Q: What does HSE give for Li on Zr's site in ZrO2 [Pca21]?
A: The r_min(Li–O), charge state q = +1 is 1.95 angstrom, the Li off-site displacement, q = +1 is 0.53 angstrom, the r_min(Li–O), charge state q = 0 is 1.87 angstrom, the Li off-site displacement, q = 0 is 0.53 angstrom, the r_min(Li–O), charge state q = -1 is 1.95 angstrom and the Li off-site displacement, q = -1 is 0.33 angstrom.

Task: estimate the r²SCAN result for Li on Si's site in α-quartz SiO2 [P3221] (remark: this charge state isn't settled).
Answer: r_min(Li–O), charge state q = +3 1.97 angstrom, Li off-site displacement, q = +3 2.38 angstrom, r_min(Li–O), charge state q = +2 1.83 angstrom, Li off-site displacement, q = +2 2.15 angstrom, r_min(Li–O), charge state q = 0 1.83 angstrom and Li off-site displacement, q = 0 1.52 angstrom

Task: estimate the HSE result for lithium incorporated on the tin sublattice (Li_Sn) in rutile stannic oxide [P4₂/mnm].
Answer: r_min(Li–O), charge state q = -1 2.09 angstrom, Li off-site displacement, q = -1 0.01 angstrom, r_min(Li–O), charge state q = -2 2.03 angstrom, Li off-site displacement, q = -2 0.13 angstrom, r_min(Li–O), charge state q = -3 2.10 angstrom and Li off-site displacement, q = -3 0.01 angstrom

Task: estimate the DD-RSH-CAM result for lithium incorporated on the yttrium sublattice (Li_Y) in cubic yttria (Wyckoff 8a site, 6-fold coordinated by O, mean neighbour distance 2.28 Å) (remark: this charge state isn't settled).
Answer: r_min(Li–O), charge state q = -1 2.05 angstrom, Li off-site displacement, q = -1 0.53 angstrom, r_min(Li–O), charge state q = -2 2.15 angstrom and Li off-site displacement, q = -2 0.35 angstrom

Q: What does DD-RSH-CAM give for lithium incorporated on the gallium sublattice (Li_Ga) in rhombohedral indium gallium zinc oxide [R3m]?
A: The r_min(Li–O), charge state q = +2 is 1.70 angstrom, the Li off-site displacement, q = +2 is 0.74 angstrom, the r_min(Li–O), charge state q = +1 is 1.80 angstrom, the Li off-site displacement, q = +1 is 0.25 angstrom, the r_min(Li–O), charge state q = 0 is 1.83 angstrom and the Li off-site displacement, q = 0 is 0.31 angstrom.

Task: estimate the HSE result for interstitial Li in HfO2 [P42/nmc] (remark: this charge state isn't settled).
Answer: r_min(Li–O), charge state q = -1 1.79 angstrom